Formula, Space group, Case, Theory, Specific surface energy [J m-2]
Ti4SiBi2, I4/mcm, "(101) facet, 6.6 Å film", PBEsol, 1.62
Sr2YSbO6, R-3, "(11-20) facet, 11.7 Å film", r2SCAN, 1.30